DFT results

Calculations on the reaction O-AlCl2* + H2 → O-AlHCl* + HCl (co-reactant's ligand exchange; following O-H* + AlCl3 → O-AlCl2* + HCl; the grafted Al is bonded to one O and one OH of the surface) on low-cristobalite SiO2(101) carrying 4.9 single (Q³) SiOH groups per 100 Å² (lateral cell size 1.63 nm²) with rev-vdW-DF2//r2SCAN+rVV10 (remark: not checked against measurements) yield an adsorption energy before reaction (negative if bound) of -0.08 eV, a reaction energy (from the separated reactants to the separated products) of 1.56 eV, a reaction energy (from the separated reactants to the adsorbed products, before desorption) of 1.18 eV and a desorption energy of the gaseous product of 0.37 eV.